DFT results

[ωB97X-D3(BJ)] transition state of the gas-phase ligand exchange Al(CH3CH(CH3)O)(CH3)2 + SiCl(CH3)3 → Al(CH3CH(CH3)O)(CH3)Cl + Si(CH3)4, reaction path with 2S+1 = 1: Si···C separation in the nascent bond = 2.55 Å, BO_Mayer(Si–C) of the forming bond = 0.34
[B3LYP-D4/C-PCM] second intermediate in the aqueous oxidation of the Si-C bond of Si(OH)F2-CH2SiH3 (a cluster model of SiC or SiCO) by peracetic acid, 3 further explicit waters, etchant at 1 mol/L, multistep oxidation; at this point: adduct: Si(central)–C(leaving) bond length = 1.888 Å
[ωB97X-D3(BJ)] transition state of the gas-phase ligand exchange Ni(CH2CHCH2)Cp + SiH2I2 → NiCpI + SiH2ICH2CHCH2, reaction step 2 of 2 on the singlet potential energy surface: separation of the silicon and carbon atoms between which the reaction forms a bond = 2.23 Å, Mayer bond order of the Si–C bond formed in the reaction = 0.46
[B3LYP-D4/C-PCM] third transition state in the aqueous cleavage of the Si-C bond of SiF3-CH2Cl (a cluster model of a low-k film, as made or after a plasma) by HF2⁻, 3 further explicit waters, etchant at 1 mol/L, associative path; at this point: Si-C breaks and 2 H transfers: Si(central)–C(leaving) bond length = 2.384 Å, magnitude of the unstable-mode frequency = 1113 1/cm
[B3LYP-D4/C-PCM] the second intermediate in the aqueous cleavage of the Si-C bond of SiF3-CH2F (a cluster model of a low-k film, as made or after a plasma) by F⁻, 3 further explicit waters, etchant at 1 mol/L, associative path; at this point: adduct: Si(central)–C(leaving) bond length = 1.938 Å, interatomic distance between Si and O in the new bond = 1.958 Å, angle between the newly bound group and the leaving group at the reaction center = 89 °